Calculated properties

Compound & Case & Theory & Remark & Smallest bonded Si–O distance [Å] & Length of the longest silicon–oxygen bond [Å] & Si–N bond length to the adsorbate [Å] \\
\hline
dried amorphous SiO2, with strained, exposed Si and 1.4 free OH per nm² & surface Si atom (bonded to 4 O, and to N of the adsorbate; 1.0 Å below the adsorbate-free surface's top heavy atom) beside intact adsorbed HfCp(NMe2)3, coverage 0.69 per nm² & r2SCAN+rVV10 & one small patch, and a learned potential made the glass; the surface is metastable, as it has a lower form; partly dissociated, with a bond stretched by over 18% & 1.67 & 1.82 & 1.84 \\